Calculated properties

r2SCAN run on 8H-ZnS (P63mc), (10-10) surface, ending in Zn3S3 over Zn3S3, from the bulk band edges finished: ionization potential = 6.55 eV [experiment: ZnS (phase not stated): ionisation energy 7.5 eV]
r2SCAN run on Tm2Mn3Si5 (P4/mnc), (110) surface, Tm termination above Mn finished: work function = 3.50 eV
r²SCAN with HSE06 band edges run on Bi2GeO5 (Cmc21), antisite Ge on the Bi sublattice finished: transition level above valence band (+3/+1) = 0.76 eV, transition level below conduction band (+3/+1) = 3.00 eV, transition level above valence band (+1/-1) = 2.36 eV, transition level below conduction band (+1/-1) = 1.40 eV
HSE06 run on Sr2ZnTeO6 (C2/m), (110) surface, a half layer of Zn termination above O, from the bulk band edges finished: electron affinity = 2.73 eV